Computed values

compound & space group & theory & r2SCAN high-frequency relative permittivity \\
\hline
perovskite NaSbO₃ & Pnma, no. 62 & r²SCAN & 3.86 \\